AgInHfS3 in Cmcm, (110) surface, 7.0 Å film
functional: MS0
ionization potential: 5.14 eV

(0 0 1) CdK2S4Sn surface in I-42m, 16.8 Å film
functional: r2SCAN
ionization potential: 6.04 eV

(1 0 0) orthorhombic lanthanum disulfide surface, 12.1 Å film
functional: HSE06
ionization potential: 4.63 eV

(0 1 0) MgTe4Y2 surface in C2/m, 8.5 Å film
functional: HSE06
ionization potential: 6.12 eV

(0 1 0) Cd2Cs2OSe2 surface in C2/m, 6.5 Å film
functional: HSE06
ionization potential: 4.89 eV

(1 0 0) AsGa2In3Sb4 surface in Imm2, 6.7 Å film
functional: BEEF-vdW
ionization potential: 4.76 eV

(11-20) BiKSSe surface in R3m, 6.2 Å film
functional: LDA
ionization potential: 4.73 eV

(11-20) HgS3Zn2 surface in P3m1, 9.7 Å film
functional: HISS
ionization potential: 6.76 eV